First-principles data

monoclinic Lu<sub>2</sub>NbVO<sub>8</sub> [C2] was studied in MS-PBEl (remark: doubtful: it includes the strain energy of another functional's geometry), where its mixing energy relative to LuNbO<sub>4</sub> and LuVO<sub>4</sub> in the C2/c structure equals 3.694 meV per atom.